Calculated properties

evGW0@r2SCAN run on Zn4P6N12S [I-43m] finished: calculated minimum direct band gap = 6.333 eV
HSE12s run on Ag₃VS₃Te [R3m, No. 160] finished: calculated minimum direct band gap = 1.993 eV
HSE06 hybrid DFT run on SrPtH4 [Immm], +1.12% shear strain between [001] and [100] finished: calculated minimum direct band gap = 2.944 eV, m_h* (harmonic average over directions) = 0.576 mₑ, E(ε) − E(0) = 0.058 meV/atom, σ_shear = 0.133 GPa
PBE0 run on Ga₄SiC₄ [P6₃mc, No. 186] finished: calculated minimum direct band gap = 3.612 eV